Simulation summary

With DFT-r2SCAN, we obtain for orthorhombic CaIn2Pd [Cmcm] a phonon-limited resistivity at 300 K along the best direction in r2SCAN, with any correction for spin-orbit coupling of 12.01 μΩ cm.
Calculations on monoclinic N3Zr4 [C2/m] with DFT-r2SCAN yield a phonon-limited resistivity at 300 K along the best direction in r2SCAN, with any correction for spin-orbit coupling of 25.38 μΩ cm.